Simulation summary

With HSE06 ΔSCF on r2SCAN geometries, we obtain for a Zn atom (with a share of the trapped electrons; neighbours O at 2.00, 2.07 and 2.21 Å; nearest metal Zn at 2.49 Å; 4.1 Å from the defect) at interstitial H (charge -1; as a hydroxyl; nearest metals Ga at 2.4 Å, Zn at 2.5 Å, Zn at 2.5 Å, Zn at 2.9 Å and Ga at 3.1 Å) in low-density amorphous InGaZnO4 (5.53 g/cm³) (remark: not checked against measurements; a learned potential made the glass; it may ionize in a larger cell; metals trap two of the electrons, and in HSE06 such forms are almost never as stable as charge +1; includes a lasting rearrangement of the glass; without the cell's charged background, about 0.2 eV higher per unit of positive charge) a core-electron binding energy shift ΔCEBE of Zn 2p from the Zn mean in the defect-free film of -0.17 eV.